DFT results

crystal & space group & system & functional & remark & result \\
\hline
InGaZnO$_{4}$ in the amorphous state & - & Zn atom (bonded to 4 O at 1.94 to 2.08 Å), pristine, quenched model 3 & DFT (r2SCAN) & such values missed their lab check; a learned potential made the glass & QCC C_Q for Zn-67 14.7 MHz; asymmetry η$_{Q}$ of the quadrupole coupling tensor 0.64 \\
gaseous ZrCpCl2 & - & name: dichloro(cyclopentadienyl)zirconium & ωB97M-V without VV10//ωB97X-D3(BJ) & - & permanent dipole moment 3.55 D \\
HZO & Cmmm, #65 & interstitial B atom & DD-RSH-CAM & a lower state may be missing; this method missed its lab check & ε(3+/3-) − E$_{v}$ 5.46 eV; E$_{c}$ − ε(3+/3-) 1.00 eV \\
amorphous SiO$_{2}$ with a surface concentration of 1.4 free –OH sites/nm² & - & etch step (*O)3Si(OH) + HF(g) → (*O)3SiF + H2O(g) (HF replacing OH), reaction site: Si, initial bonds to O: 1.62, 1.63, 1.65 and 1.66 Å, bond broken: 1.62 Å, cell area: 1.45 nm² & transition-state theory on HSE06-D3(BJ)//r2SCAN+rVV10 with a ωB97M-V cluster correction & r2SCAN+rVV10 missed its lab check on barriers; one patch of a glass that a learned potential made; one site of one small amorphous model; the surface is metastable, as it has a lower form & log10 reaction rate (s⁻¹ per free site, from gas, 1 Torr, 25 °C) -8.0; log10 reaction rate (s⁻¹ per free site, from gas, 1 Torr, 250 °C) -3.6; log10 reaction rate (s⁻¹ per free site, from gas, 1 Torr, 600 °C) -1.2; log base 10 of the per-second reaction rate constant of the adsorbed species at 25 °C -4.6; log base 10 of the per-second reaction rate constant of the adsorbed species at 250 °C 2.4; log base 10 of the per-second reaction rate constant of the adsorbed species at 600 °C 6.0 \\